TaPt (#51), Zn-on-Pt substitution, 1 in 16 | r2SCAN | average DOS within approximately ±0.4 eV of the Fermi level 0.703 states/eV per atom
K3VO4 (#121), (100) surface, 11.1 Å film | HISS | calculated VBM–CBM gap 5.0 eV
Bi2Te3 (#160), sheet, 2 layers | r²SCAN+D4 | electron effective mass 0.10 mₑ
Hf3NbC4 (Cmmm), Si substituting for C (next to 4 Hf and 2 Nb), 1 in 16 | HSE06 | substitution energy E_sub 3.2 eV
Fe5Sn (#164) | LDA | average DOS within approximately ±0.2 eV of the Fermi level 0.856 states/eV per atom | degree of spin polarisation around EF -27.00 % | maximum site-projected spin moment 2.410 Bohr magnetons
In2PSb (I-42d), (110) surface, 4.4 Å film | r2SCAN | CBM depth below vacuum 3.5 eV
CaCuAl, (100) film, about 14 Å thick (on the ordered crystal's own axes), with Ag for the outermost Cu | r2SCAN | work function φ 3.9 eV
Y6P5As (#12), (010) surface, 6.0 Å film | GAM | calculated VBM–CBM gap 0.0 eV